First-principles data

HSE06 gives Mg2SbN3 [C2/m] (temperature: 300, grain: 50) a c-axis lattice thermal conductivity at 300 K from the Boltzmann transport equation with HSE06 of 13.45 W m⁻¹ K⁻¹ and a fraction of bulk lattice thermal conductivity retained at a grain size of 50 nm at 300 K (HSE06) of 40.5 %.
HSE06 gives PbTi2O6 [Pbcn] (temperature: 300) a c-axis lattice thermal conductivity at 300 K from the Boltzmann transport equation with HSE06 of 4.56 W m⁻¹ K⁻¹.
HSE06 gives Ho2O2S [P-3m1] (temperature: 300) a c-axis lattice thermal conductivity at 300 K from the Boltzmann transport equation with HSE06 of 10.92 W m⁻¹ K⁻¹.
HSE06 gives chalcopyrite CuBSe2 (temperature: 300) a c-axis lattice thermal conductivity at 300 K from the Boltzmann transport equation with HSE06 of 6.98 W m⁻¹ K⁻¹.
HSE06 predicts that Ag2BeSnTe4 [I-42m] (temperature: 300) has a c-axis lattice thermal conductivity at 300 K from the Boltzmann transport equation with HSE06 of 1.80 W m⁻¹ K⁻¹.
HSE06 gives ZnSnNb2O8 [C2/c] (temperature: 300, grain: 20) a c-axis lattice thermal conductivity at 300 K from the Boltzmann transport equation with HSE06 of 6.11 W m⁻¹ K⁻¹.
HSE06 gives Cu2GeTe2S [Cmc2_1] (temperature: 300) a c-axis lattice thermal conductivity at 300 K from the Boltzmann transport equation with HSE06 of 4.46 W m⁻¹ K⁻¹.
HSE06 predicts that AgMgInSe3 [C222] (temperature: 300) has a c-axis lattice thermal conductivity at 300 K from the Boltzmann transport equation with HSE06 of 1.72 W m⁻¹ K⁻¹.
HSE06 gives La2Sn2O7 [Fd-3m] (temperature: 300) a c-axis lattice thermal conductivity at 300 K from the Boltzmann transport equation with HSE06 of 6.45 W m⁻¹ K⁻¹.
HSE06 gives NaTbO2 [I41/amd] (temperature: 300) a c-axis lattice thermal conductivity at 300 K from the Boltzmann transport equation with HSE06 of 6.10 W m⁻¹ K⁻¹.
HSE06 gives Cs2Zn3SnP4 [Cm] (temperature: 300) a c-axis lattice thermal conductivity at 300 K from the Boltzmann transport equation with HSE06 of 1.65 W m⁻¹ K⁻¹.
HSE06 predicts that alpha-B6O (temperature: 300, grain: 1) has a c-axis lattice thermal conductivity at 300 K from the Boltzmann transport equation with HSE06 of 217.85 W m⁻¹ K⁻¹.
HSE06 gives wurtzite-derived Mg2PN3 (temperature: 300) a c-axis lattice thermal conductivity at 300 K from the Boltzmann transport equation with HSE06 of 32.47 W m⁻¹ K⁻¹.
HSE06+D3 predicts that ZnAlSbSe [R3m] (temperature: 300) has a c-axis lattice thermal conductivity at 300 K from the Boltzmann transport equation with HSE06 of 13.80 W m⁻¹ K⁻¹.
HSE06+D3 predicts that Ge2SiSb3 [C2/m] (temperature: 300) has a c-axis lattice thermal conductivity at 300 K from the Boltzmann transport equation with HSE06 of 5.23 W m⁻¹ K⁻¹.
HSE06 predicts that Li2CaGeO4 [I-42m] (temperature: 300) has a c-axis lattice thermal conductivity at 300 K from the Boltzmann transport equation with HSE06 of 4.65 W m⁻¹ K⁻¹.
HSE06+D3 predicts that HfGeTe4 [Cmc2_1] (temperature: 300) has a c-axis lattice thermal conductivity at 300 K from the Boltzmann transport equation with HSE06 of 3.05 W m⁻¹ K⁻¹.
HSE06 predicts that Ag2BeSiS4 [I-4] (temperature: 300) has a c-axis lattice thermal conductivity at 300 K from the Boltzmann transport equation with HSE06 of 1.42 W m⁻¹ K⁻¹.
HSE06 gives AgZnGaTe3 [C222_1] (temperature: 300) a c-axis lattice thermal conductivity at 300 K from the Boltzmann transport equation with HSE06 of 3.48 W m⁻¹ K⁻¹.
HSE06 gives GeSi7 [P-43m] (temperature: 300) a c-axis lattice thermal conductivity at 300 K from the Boltzmann transport equation with HSE06 of 70.88 W m⁻¹ K⁻¹.
HSE06 gives Cu2CdSiSeS3 [Cm] (temperature: 300) a c-axis lattice thermal conductivity at 300 K from the Boltzmann transport equation with HSE06 of 3.53 W m⁻¹ K⁻¹.
HSE06 gives CuHg2InS4 [I-42m] (temperature: 300) a c-axis lattice thermal conductivity at 300 K from the Boltzmann transport equation with HSE06 of 1.53 W m⁻¹ K⁻¹.
HSE06 predicts that AgZn2GaS4 [I-42m] (temperature: 300) has a c-axis lattice thermal conductivity at 300 K from the Boltzmann transport equation with HSE06 of 5.31 W m⁻¹ K⁻¹.
HSE06 gives Ga4GeAs2Te [I-42m] (temperature: 300) a c-axis lattice thermal conductivity at 300 K from the Boltzmann transport equation with HSE06 of 14.88 W m⁻¹ K⁻¹.
HSE06 gives MgAl2SiN4 [I-42m] (temperature: 300) a c-axis lattice thermal conductivity at 300 K from the Boltzmann transport equation with HSE06 of 116.19 W m⁻¹ K⁻¹.
HSE06 predicts that Lu2ZrO5 [C2/c] (temperature: 300) has a c-axis lattice thermal conductivity at 300 K from the Boltzmann transport equation with HSE06 of 5.59 W m⁻¹ K⁻¹.
HSE06 gives CaWO4 [I41/a] (temperature: 300) a c-axis lattice thermal conductivity at 300 K from the Boltzmann transport equation with HSE06 of 2.30 W m⁻¹ K⁻¹. Experimentally, it has a thermal conductivity of 4.6 W/(m K) (single crystal).
HSE06 predicts that Mg4Te3Se [P-4m2] (temperature: 300) has a c-axis lattice thermal conductivity at 300 K from the Boltzmann transport equation with HSE06 of 9.97 W m⁻¹ K⁻¹.
HSE06 predicts that chalcopyrite AgAlSe2 [I-42d] (temperature: 300) has a c-axis lattice thermal conductivity at 300 K from the Boltzmann transport equation with HSE06 of 1.04 W m⁻¹ K⁻¹.
HSE06 gives AgCdGaTe3 [C222] (temperature: 300) a c-axis lattice thermal conductivity at 300 K from the Boltzmann transport equation with HSE06 of 2.12 W m⁻¹ K⁻¹.
HSE06 predicts that AgCuHgGeSe4 [I-4] (temperature: 300) has a c-axis lattice thermal conductivity at 300 K from the Boltzmann transport equation with HSE06 of 0.98 W m⁻¹ K⁻¹.
HSE06 predicts that Cu2InAlTe4 [I-4] (temperature: 300) has a c-axis lattice thermal conductivity at 300 K from the Boltzmann transport equation with HSE06 of 6.68 W m⁻¹ K⁻¹.